Simulation summary

Within HSE06 (relaxed in HSE06), the fluorine-on-oxygen substitutional defect in InGaZnO4 (amorphous) (at an O site with original bond lengths of 1.83 and 1.85 Å (Ga–O) and 1.96 Å (Zn–O)) (remark: a learned potential made the glass; not checked against measurements; one site in one model) is found to have a reaction energy E_r for occupying the vacant O site from ½F2 (charge state going from 0 to +1, electron chemical potential at the CBM, negative if downhill) of -4.08 eV and a reaction energy E_r for occupying the vacant O site from ½F2 (charge state going from +2 to +1, electron chemical potential at the CBM, negative if downhill) of -4.16 eV.
Within HISS, substitutional F on the O site in amorphous In-Ga-O (In:Ga = 1:5) (O site, d(O–Ga) = 1.91, 2.06, 2.07 Å and d(O–In) = 2.33 Å in the defect-free cell) (remark: a learned potential made the glass; not checked against measurements; one site in one model) is found to have a reaction energy E_r for occupying the vacant O site from ½F2 (charge state going from 0 to +1, electron chemical potential at the CBM, negative if downhill) of -4.41 eV and a reaction energy E_r for occupying the vacant O site from ½F2 (charge state going from +2 to +1, electron chemical potential at the CBM, negative if downhill) of -5.54 eV.
nitrogen incorporated in place of oxygen in an amorphous oxide of In, Ga and Zn in the atomic ratio 2:3:1 (oxygen site, original nearest neighbors: Ga 1.83 Å, In 2.01 Å, In 2.33 Å) was studied in HSE06 (relaxed in HSE06) (remark: a learned potential made the glass; not checked against measurements, and a related check on crystals missed; one site in one model), where its reaction energy E_r for occupying the vacant O site from ½N2 (charge state going from 0 to -1, electron chemical potential at the CBM, negative if downhill) equals 0.82 eV and its reaction energy E_r for occupying the vacant O site from ½N2 (charge state going from +2 to -1, electron chemical potential at the CBM, negative if downhill) equals -1.11 eV.
Within HISS, N on O's site in amorphous In-Ga-Zn oxide (In:Ga:Zn = 1:4:1) (at an O site originally bonded to Ga at 1.87 Å, Ga at 2.10 Å, In at 2.18 Å) (remark: a learned potential made the glass; not checked against measurements, and a related check on crystals missed; one site in one model) is found to have a reaction energy E_r for occupying the vacant O site from ½N2 (charge state going from 0 to -1, electron chemical potential at the CBM, negative if downhill) of -0.23 eV and a reaction energy E_r for occupying the vacant O site from ½N2 (charge state going from +2 to -1, electron chemical potential at the CBM, negative if downhill) of -0.04 eV.
Within HSE06, nitrogen incorporated in place of oxygen in an amorphous oxide of In, Ga and Zn in the atomic ratio 2:1:3 (at an O site with original Zn–O bonds of 1.94 and 1.97 Å and In–O bonds of 2.12 and 2.27 Å) (remark: a learned potential made the glass; not checked against measurements, and a related check on crystals missed; one site in one model) is found to have a reaction energy E_r for occupying the vacant O site from ½N2 (charge state going from 0 to -1, electron chemical potential at the CBM, negative if downhill) of 0.81 eV and a reaction energy E_r for occupying the vacant O site from ½N2 (charge state going from +2 to -1, electron chemical potential at the CBM, negative if downhill) of 1.13 eV.
N on O's site in amorphous In-Ga oxide (In:Ga = 1:1) (at an O site originally bonded to Ga at 1.85 Å, Ga at 1.88 Å, Ga at 2.04 Å) was studied in HISS (remark: a learned potential made the glass; not checked against measurements, and a related check on crystals missed; one site in one model), where its reaction energy E_r for occupying the vacant O site from ½N2 (charge state going from 0 to -1, electron chemical potential at the CBM, negative if downhill) equals -0.74 eV and its reaction energy E_r for occupying the vacant O site from ½N2 (charge state going from +2 to -1, electron chemical potential at the CBM, negative if downhill) equals -1.22 eV.
substitutional Cl on the O site in amorphous In-Zn-O (In:Zn = 1:2) (oxygen site, original nearest neighbors: Zn 1.88 Å, In 2.03 Å, In 2.05 Å) was studied in r²SCAN (remark: a learned potential made the glass; not checked against measurements; one site in one model; includes a lasting rearrangement of the glass), where its reaction energy E_r for occupying the vacant O site from ½Cl2 (charge state going from 0 to +1, electron chemical potential at the CBM, negative if downhill) equals -1.85 eV and its reaction energy E_r for occupying the vacant O site from ½Cl2 (charge state going from +2 to +1, electron chemical potential at the CBM, negative if downhill) equals -2.50 eV.
substitutional F on the O site in amorphous In-Ga-O (In:Ga = 3:1) (at an O site with original bond lengths of 1.93 and 1.93 Å (Ga–O) and 2.13 Å (In–O)) was studied in HISS (remark: a learned potential made the glass; not checked against measurements; one site in one model), where its reaction energy E_r for occupying the vacant O site from ½F2 (charge state going from 0 to +1, electron chemical potential at the CBM, negative if downhill) equals -4.62 eV and its reaction energy E_r for occupying the vacant O site from ½F2 (charge state going from +2 to +1, electron chemical potential at the CBM, negative if downhill) equals -3.94 eV.